Formula & Symmetry & Case & Functional & Remark & Result \\
\hline
clean Ge(100)-p(2×2) buckled-dimer surface after addition of 3.1 Br atoms per nm² & - & recoil ejection of Br from the surface, Br knocked outward at 0° to the surface normal, no atom higher, 1 Br-Ge bond to the substrate, 1.28 nm² supercell at 0 K & DFT-r2SCAN & - & length of its Br-Ge bond to the surface (before the kick) 2.33 Å; Bader charge of the kicked Br (before the kick) -0.44 e \\
reaction Al(N(CH3)2)2(MeCp)* → Al(N(CH3)2)(MeCp)* + N(CH3)2* on Al-terminated D023-ZrAl3(110) & - & - & RPBE//rev-vdW-DF2 & - & activation barrier from the adsorbed reactant 0.37 eV; energy of the transition state relative to the gas-phase reactant -0.64 eV \\
amorphous mixed oxide of indium, gallium and zinc in the atomic proportions 2:1:1 & - & O atom (bonded to 1 In, 1 Ga and 1 Zn; to 1 In, 1 Ga and 2 Zn without the defect; 2.56 Å from the defect) at interstitial H (charge -1; as H on metal; nearest metals In at 1.8 Å, In at 1.9 Å, Zn at 2.7 Å, Zn at 3.0 Å and In at 3.2 Å) & DFT-r2SCAN & such values missed their lab check; a learned potential made the glass; usually not the lowest form at this charge & quadrupole coupling C_Q of ¹⁷O 5.24 MHz; field-gradient asymmetry η 0.35 \\
AlMo3 & Pm-3n, cubic & indium incorporated on the molybdenum sublattice & RPBE on r2SCAN geometries & not checked against measurements & solution energy (against bulk In and bulk Mo) 2.43 eV \\